DFT results

At the HSE06+BSE level, the (110) surface of rock-salt SrS [Fm-3m] (6.3 Å film) shows a ground-state direct-exciton binding energy of 0.952 eV and a lowest dipole-allowed exciton energy of 1.266 eV.
At the HSE06+BSE level, a nanosheet of WMoSSe3 [P2/m, No. 10] (number of layers: 1) shows a ground-state direct-exciton binding energy of 0.508 eV and a lowest dipole-allowed exciton energy of 1.568 eV.
According to HSE06+BSE, ScNaNbVO7 [P1, No. 1] has a ground-state direct-exciton binding energy of 1.692 eV, a lowest dipole-allowed exciton energy of 3.689 eV and a n(589 nm) with excitonic effects of 2.123.
According to HSE06+BSE, a nanosheet of TeAsCl [P3m1, No. 156] (number of layers: 1) has a ground-state direct-exciton binding energy of 0.515 eV and a lowest dipole-allowed exciton energy of 2.244 eV.
According to HSE06+BSE, CdHfTiO5 [Cmc2_1, No. 36] has a ground-state direct-exciton binding energy of 0.884 eV, a lowest dipole-allowed exciton energy of 3.888 eV, a strong-absorption onset (α = 10 μm⁻¹) of 3.886 eV, a reflectivity at 589 nm of 14.35 % and an index of refraction n for 589 nm light of 2.220.
According to HSE06+BSE, a nanosheet of Re2SSe3 [P-1, No. 2] (number of layers: 1) has a ground-state direct-exciton binding energy of 0.595 eV and a lowest dipole-allowed exciton energy of 1.454 eV.
At the HSE06+BSE level, Sr2P2O7 [C2/m, No. 12] shows a ground-state direct-exciton binding energy of 0.957 eV, a lowest dipole-allowed exciton energy of 5.977 eV and a n(589 nm) with excitonic effects of 1.711.
According to HSE06+BSE, Zr2TiSnO8 [C222, No. 21] has a ground-state direct-exciton binding energy of 1.163 eV, a lowest dipole-allowed exciton energy of 4.087 eV and a n(589 nm) with excitonic effects of 2.112.
According to HSE06+BSE, M'-LuTaO4 (remark: doubtful) has a ground-state direct-exciton binding energy of 1.081 eV, a lowest dipole-allowed exciton energy of 5.204 eV and a n(589 nm) with excitonic effects of 2.196.
According to HSE06+BSE, the (010) facet of CuBSSe [Cc, No. 9] (t_film = 3.6 Å) has a ground-state direct-exciton binding energy of 1.331 eV and a lowest dipole-allowed exciton energy of 1.997 eV.
At the HSE06+BSE level, a nanosheet of TiSnPtSe6 [P312, No. 149] (number of layers: 1) shows a ground-state direct-exciton binding energy of 0.353 eV and a lowest dipole-allowed exciton energy of 0.924 eV.
According to G0W0+BSE, the (100) facet of BaAlSiF [P4/nmm, No. 129] (t_film = 4.2 Å) has a ground-state direct-exciton binding energy of 0.854 eV and a lowest dipole-allowed exciton energy of 1.686 eV.
At the HSE06+BSE level, LiO [P4_2/mnm, No. 136] shows a ground-state direct-exciton binding energy of 4.054 eV.
According to HSE06+BSE, antifluorite K2O [Fm-3m] has a ground-state direct-exciton binding energy of 0.684 eV.
According to HSE06+BSE, LiAg3Cl4 [I-42m, No. 121] has a ground-state direct-exciton binding energy of 0.641 eV, a lowest dipole-allowed exciton energy of 2.788 eV, a strong-absorption onset (α = 10 μm⁻¹) of 2.700 eV, a reflectivity at 589 nm of 9.917 % and an index of refraction n for 589 nm light of 1.919.
At the HSE06+BSE level, the (100) facet of Sr2In2O5 [C2/m, No. 12] (t_film = 4.8 Å) shows a ground-state direct-exciton binding energy of 1.114 eV and a lowest dipole-allowed exciton energy of 1.709 eV.
According to HSE06+BSE, the (100) facet of AlBP2 [Pmn2_1, No. 31] (t_film = 5.2 Å) has a ground-state direct-exciton binding energy of 0.678 eV.
According to HSE06+BSE, SrCaWO5 [P1, No. 1] has a ground-state direct-exciton binding energy of 1.870 eV, a lowest dipole-allowed exciton energy of 3.619 eV and a n(589 nm) with excitonic effects of 2.019.
At the G0W0+BSE level, scheelite SrWO4 [I4_1/a, No. 88] shows a ground-state direct-exciton binding energy of 1.808 eV, a lowest dipole-allowed exciton energy of 5.657 eV and a n(589 nm) with excitonic effects of 1.873. Measurements on it find a refractive index of 1.8719 (at 589 nm, along c).
At the G0W0+BSE level, the (110) facet of InP (t_film = 6.2 Å) shows a ground-state direct-exciton binding energy of 0.669 eV.
According to HSE06+BSE, BaSrPbF6 [Imm2, No. 44] has a ground-state direct-exciton binding energy of 1.504 eV, a lowest dipole-allowed exciton energy of 5.175 eV and a n(589 nm) with excitonic effects of 1.721.
According to HSE06+BSE, AgAlSeSO8 [Cm, No. 8] has a ground-state direct-exciton binding energy of 1.706 eV and a n(589 nm) with excitonic effects of 1.704.
According to HSE06+BSE, H3SBr [R3m, No. 160] has a ground-state direct-exciton binding energy of 0.800 eV, a lowest dipole-allowed exciton energy of 4.972 eV and a n(589 nm) with excitonic effects of 2.184.
At the HSE06+BSE level, KSeO4F [P-1, No. 2] shows a ground-state direct-exciton binding energy of 4.401 eV and a lowest dipole-allowed exciton energy of 3.392 eV.